DFT results

CmIn (space group P4/mmm)
functional: DFT (r2SCAN)
5p orbital population per In atom (occupied states): 2.0
DOS-weighted average of E − EF over occupied In 5p states: -1.97 eV

Gd1 In1 Pt4 (space group F-43m, no. 216)
functional: DFT (r2SCAN)
5d orbital population per Gd atom (occupied states): 2.2
DOS-weighted average of E − EF over occupied Gd 5d states: -3.56 eV
4f orbital population per Gd atom (occupied states): 7.1
DOS-weighted average of E − EF over occupied Gd 4f states: -5.41 eV
5d orbital population per Pt atom (occupied states): 8.9
DOS-weighted average of E − EF over occupied Pt 5d states: -3.51 eV

SrYPt4 (space group F-43m)
functional: DFT (r2SCAN)
4d orbital population per Y atom (occupied states): 2.0
DOS-weighted average of E − EF over occupied Y 4d states: -3.00 eV
5d orbital population per Pt atom (occupied states): 9.1
DOS-weighted average of E − EF over occupied Pt 5d states: -3.38 eV

In4 Rh5 Ti1 (space group P4/mmm, no. 123)
functional: DFT (r2SCAN)
3d orbital population per Ti atom (occupied states): 2.7
DOS-weighted average of E − EF over occupied Ti 3d states: -3.05 eV
4d orbital population per Rh atom (occupied states): 8.5
DOS-weighted average of E − EF over occupied Rh 4d states: -2.73 eV
5s orbital population per In atom (occupied states): 1.0
DOS-weighted average of E − EF over occupied In 5s states: -6.98 eV

Ca1 Ge4 Rh6 (space group P-6m2, no. 187)
functional: DFT (r2SCAN)
4d orbital population per Rh atom (occupied states): 8.4
DOS-weighted average of E − EF over occupied Rh 4d states: -2.53 eV
4s orbital population per Ge atom (occupied states): 1.4
DOS-weighted average of E − EF over occupied Ge 4s states: -9.33 eV
4p orbital population per Ge atom (occupied states): 2.7
DOS-weighted average of E − EF over occupied Ge 4p states: -3.94 eV

RaLaAlO4 (space group P212121)
functional: DFT (r2SCAN)
5d orbital population per La atom (occupied states): 1.2
occupied La 5d band centre relative to the VBM: -2.10 eV
4f orbital population per La atom (occupied states): 0.2
occupied La 4f band centre relative to the VBM: -1.21 eV
3p orbital population per Al atom (occupied states): 0.7
occupied Al 3p band centre relative to the VBM: -2.55 eV

C16H18Cu3N2O18P4 (space group P-1)
functional: r2SCAN+rVV10
2p orbital population per N atom (occupied states): 3.4
occupied N 2p band centre relative to the VBM: -7.00 eV
1s orbital population per H atom (occupied states): 0.6
occupied H 1s band centre relative to the VBM: -6.34 eV
3d orbital population per Cu atom (occupied states): 9.2
occupied Cu 3d band centre relative to the VBM: -1.90 eV

Y3Mg3RhPdCu (space group P-6)
functional: DFT (r2SCAN)
3d orbital population per Cu atom (occupied states): 9.8
DOS-weighted average of E − EF over occupied Cu 3d states: -3.26 eV

Fe2Ni9Sb (space group P4/mmm)
functional: DFT (r2SCAN)
5p orbital population per Sb atom (occupied states): 3.6
DOS-weighted average of E − EF over occupied Sb 5p states: -5.47 eV

BiMn2OsO8 (space group Cmmm)
functional: r2SCAN+U
5d orbital population per Os atom (occupied states): 5.2
DOS-weighted average of E − EF over occupied Os 5d states: -5.40 eV
2p orbital population per O atom (occupied states): 4.9
DOS-weighted average of E − EF over occupied O 2p states: -4.49 eV

Fe2 Ga5 Hf4 (space group P2/m, no. 10)
functional: DFT (r2SCAN)
4p orbital population per Ga atom (occupied states): 2.2
DOS-weighted average of E − EF over occupied Ga 4p states: -3.10 eV

In3 Pt12 Ti1 (space group P4/mmm, no. 123)
functional: DFT (r2SCAN)
5p orbital population per In atom (occupied states): 2.1
DOS-weighted average of E − EF over occupied In 5p states: -4.73 eV

Cu7 Fe1 La6 O20 Sr2 (space group Pm, no. 6)
functional: r2SCAN+U
5d orbital population per La atom (occupied states): 1.2
occupied La 5d band centre relative to the VBM: -3.37 eV
4f orbital population per La atom (occupied states): 0.2
occupied La 4f band centre relative to the VBM: -2.32 eV
3d orbital population per Cu atom (occupied states): 9.2
occupied Cu 3d band centre relative to the VBM: -4.10 eV

C3 Ti4 Zn3 Zr2 (space group C2/c, no. 15)
functional: DFT (r2SCAN)
4d orbital population per Zr atom (occupied states): 3.1
DOS-weighted average of E − EF over occupied Zr 4d states: -2.31 eV
3d orbital population per Ti atom (occupied states): 2.9
DOS-weighted average of E − EF over occupied Ti 3d states: -2.12 eV
3d orbital population per Zn atom (occupied states): 9.9
DOS-weighted average of E − EF over occupied Zn 3d states: -6.99 eV

N2 Ni1 O6 (space group R-3, no. 148)
functional: r2SCAN+U
3d orbital population per Ni atom (occupied states): 8.2
occupied Ni 3d band centre relative to the VBM: -2.82 eV
2p orbital population per N atom (occupied states): 1.8
occupied N 2p band centre relative to the VBM: -8.15 eV
2p orbital population per O atom (occupied states): 4.5
occupied O 2p band centre relative to the VBM: -3.67 eV

Ce1 O12 Ta4 (space group I4/mmm, no. 139)
functional: DFT (r2SCAN)
2p orbital population per O atom (occupied states): 4.8
occupied O 2p band centre relative to the VBM: -2.41 eV

Ga7 In1 Sn2 (space group Cmmm, no. 65)
functional: DFT (r2SCAN)
4p orbital population per Ga atom (occupied states): 1.9
DOS-weighted average of E − EF over occupied Ga 4p states: -4.02 eV
5s orbital population per Sn atom (occupied states): 1.5
DOS-weighted average of E − EF over occupied Sn 5s states: -6.44 eV
5p orbital population per Sn atom (occupied states): 2.2
DOS-weighted average of E − EF over occupied Sn 5p states: -3.06 eV

Cu2 In1 La2 (space group P4/mbm, no. 127)
functional: DFT (r2SCAN)
5s orbital population per In atom (occupied states): 1.2
DOS-weighted average of E − EF over occupied In 5s states: -5.36 eV
5p orbital population per In atom (occupied states): 2.2
DOS-weighted average of E − EF over occupied In 5p states: -1.59 eV

Be1 Cs2 I5 (space group Cm, no. 8)
functional: r2SCAN+rVV10
5p orbital population per Cs atom (occupied states): 6.0
DOS-weighted average of E − EF over occupied Cs 5p states: -8.14 eV
5p orbital population per I atom (occupied states): 5.3
DOS-weighted average of E − EF over occupied I 5p states: -2.00 eV

Ga2 Pd4 Sr1 (space group P42/mnm, no. 136)
functional: DFT (r2SCAN)
4d orbital population per Pd atom (occupied states): 9.4
DOS-weighted average of E − EF over occupied Pd 4d states: -2.94 eV
4s orbital population per Ga atom (occupied states): 1.3
DOS-weighted average of E − EF over occupied Ga 4s states: -6.60 eV
4p orbital population per Ga atom (occupied states): 2.1
DOS-weighted average of E − EF over occupied Ga 4p states: -3.03 eV

CaYCuZn (space group F-43m)
functional: DFT (r2SCAN)
4d orbital population per Y atom (occupied states): 2.6
DOS-weighted average of E − EF over occupied Y 4d states: -1.58 eV
3d orbital population per Cu atom (occupied states): 9.8
DOS-weighted average of E − EF over occupied Cu 3d states: -2.83 eV
3d orbital population per Zn atom (occupied states): 10
DOS-weighted average of E − EF over occupied Zn 3d states: -7.25 eV

Au1 Co4 Nb1 (space group F-43m, no. 216)
functional: DFT (r2SCAN)
4d orbital population per Nb atom (occupied states): 4.4
DOS-weighted average of E − EF over occupied Nb 4d states: -2.99 eV
3d orbital population per Co atom (occupied states): 7.8
DOS-weighted average of E − EF over occupied Co 3d states: -2.91 eV
5d orbital population per Au atom (occupied states): 9.6
DOS-weighted average of E − EF over occupied Au 5d states: -5.53 eV

La2AgAl2 (space group C2/m)
functional: DFT (r2SCAN)
5d orbital population per La atom (occupied states): 2.3
DOS-weighted average of E − EF over occupied La 5d states: -1.90 eV
4f orbital population per La atom (occupied states): 0.1
DOS-weighted average of E − EF over occupied La 4f states: -1.42 eV
4d orbital population per Ag atom (occupied states): 9.7
DOS-weighted average of E − EF over occupied Ag 4d states: -5.61 eV

C12H12Fe2O8S2 (space group P-1, no. 2)
functional: r2SCAN+rVV10
3d orbital population per Fe atom (occupied states): 6.9
occupied Fe 3d band centre relative to the VBM: -1.88 eV
1s orbital population per H atom (occupied states): 0.7
occupied H 1s band centre relative to the VBM: -5.43 eV
2p orbital population per C atom (occupied states): 2.5
occupied C 2p band centre relative to the VBM: -5.68 eV